Crystal; Symmetry; Case; Method; Result
Co2NiPd2Si10; Immm; -; r²SCAN; "density of states within about 0.4 eV of the Fermi level 0.190 states/eV per atom; energy of mixing from Co2Ni3Si10 and Co2Pd3Si10 in the Immm structure 7.429 meV/atom"
Sc2HfZr4Ti; P4/mmm; neutral titanium antisite on the scandium site (TiSc) (next to 4 Ti and 8 Zr), 32-atom cell, from the pure elements; r²SCAN+D3(BJ)-ATM; formation energy 0.06 eV
La4N2Se3; C2/c; substitutional phosphorus on the nitrogen site (PN), 1 in 8; PBEsol; "calculated widest gap near the Fermi level 1.146 eV; calculated gap between filled and empty levels 1.146 eV"
Hf3S2SeTe3; P31m; isolated sheet, 1 layer; r²SCAN+rVV10; electron affinity 4.68 eV